First-principles data

PBEsol on HSE06 geometries run on HfZrO4 (Pc), Co on Hf's site, polar orthorhombic phase, Hf and Zr in alternate (001) planes, charge +1, spin 1, about C1 symmetry, nucleus: Co with 6 O at 1.85 to 1.95 Å, part of the defect and with the most spin (remark: not checked against measurements; a lower, rearranged state exists; the ground state is unsure; another electronic state than HSE06's) finished: ⁵⁹Co NQCC = -85.4 MHz